DFT results

With DFT-r2SCAN, we obtain for BaPb3 in R-3m (-2.25% biaxial strain in the (0001) plane) a density of states within about 0.4 eV of the Fermi level of 0.458 states/eV per atom and a mean in-plane stress, positive in tension of -1.599 GPa.
Calculations on W3Mn3B4 in Amm2 (+2% uniaxial strain along [001]) with MACE-MPA-0 (machine-learned potential) yield a volume of 10.1 Å³/atom.
Calculations on ordered Ta0.25Nb0.75P in C2 with PET-OMAD-S (machine-learned potential) yield a volume of 15.5 Å³/atom.
Calculations on Sr2CuO4 in I4/mmm (uniaxial strain ∥ [001]: +3%) with DFT (LDA) yield an energy relative to the unstrained cell of 6.800 meV/atom and a uniaxial stress, positive in tension of 5.690 GPa.
Calculations on CuBSi in P63/mmc (on the lattice of AuBSi) with DFT-PBE yield a density of states within about 0.2 eV of the Fermi level of 0.169 states/eV per atom.
Calculations on Ni4AgCuSn2 in P4/mmm with PET-OMat-S (machine-learned potential) yield a formation energy of -0.09 eV/atom.
With PET-OMAD-S (machine-learned potential), we obtain for Zn2Ge2N3Cl3 in R3 a lowest optical phonon at the zone centre (negative if imaginary) of 71.12 cm⁻¹.
With DFT-PBE, we obtain for Ta3Ni4B7 in Cmcm a net magnetic moment of 0.00 μB/atom.
Calculations on HfZr4CN4 in R3m (ε_biax = -1.5% in the (0001) plane) with DFT-PBE yield a density of states within about 0.2 eV of the Fermi level of 0.310 states/eV per atom, an energy relative to the unstrained cell of 8.115 meV/atom and a mean in-plane stress, positive in tension of -7.150 GPa.
Calculations on anatase HfO2 in I41/amd with DFT-PBEsol yield a lattice constant a of 3.973 Å, a lattice constant c of 10.46 Å, a density of 8.467 g/cm³, a mean distance to the nearest neighbour of 2.048 Å, a shortest distance from Hf to its first shell of neighbours of 2.048 Å and a longest distance from Hf to its first shell of neighbours of 2.117 Å. When HfO2 (tetragonal, P42/nmc) is measured, the density is 10010 kg/m³.
With DFT-PBEsol, we obtain for PdNiGe2 in P21/m (-0.75% uniaxial strain along [010]) (remark: doubtful) an energy relative to the unstrained cell of 0.307 meV/atom.
With r²SCAN+D3(BJ), we obtain for BiSbTe3 in Cm a formation energy of -0.20 eV/atom.
Calculations on ordered Mg0.5Zn0.5Cl2 in C2/m (ε_biax = +1.6% in the (100) plane) with PBE+D3(BJ) yield a longest distance from Cl to its first shell of neighbours of 2.520 Å and a strain normal to the (100) plane of -1.048 %.
With HSEsol, we obtain for ScInGa2O6 in R3 ((0001)-plane biaxial strain: +1.5%, cell clamped out of plane) a theoretical smallest direct gap of 4.265 eV.
Calculations on ZrSi6C7 in R3m with r²SCAN+rVV10 yield a mean electron effective mass of 0.87 m_e.
Calculations on AlVO4 in I41/a with PBE+U yield a theoretical smallest direct gap of 2.292 eV.
With PET-OMat-S (machine-learned potential), we obtain for Ru2CoNi in P3m1 a shear modulus (Hill average) of 116.2 GPa, a Young's modulus (Hill average) of 298.3 GPa, an elastic constant C11 of 407.5 GPa, an elastic constant C12 of 154.4 GPa, an elastic constant C13 of 132.7 GPa and an elastic constant C33 of 411.1 GPa.
Calculations on In2Ga3AlAs6 in P3m1 with DFT-PBEsol yield a volume of 24.5 Å³/atom.
Calculations on Sn4S2SeTe in Pmmm with SevenNet-0 (machine-learned potential) yield a lowest optical phonon at the zone centre (negative if imaginary) of -131.3 cm⁻¹.
With PET-MAD-S 1.6 (machine-learned potential), we obtain for SnHg2S3 in Immm a shear modulus (Hill average) of 12.74 GPa and a Young's modulus (Hill average) of 35.87 GPa.
With SevenNet-0 (machine-learned potential), we obtain for NbRuCoAl in P4mm (ε_biax = -2.4% in the (001) plane) (remark: doubtful: it relaxed to a cell whose proportions differ from the given one's by over 8%) a volume of 13.7 Å³/atom.
Calculations on SiO2 in P6222 with mBJ (remark: doubtful) yield a hole mass (harmonic mean over directions) of 3.594 m_e.
With MACE-MPA-0 (machine-learned potential), we obtain for Si4CSn3 in Pm (+0.8% uniaxial strain along [100]) a volume of 22.4 Å³/atom.
Calculations on RbKTe3 in Cmc21 with DFT-r2SCAN yield a formation energy of -0.87 eV/atom.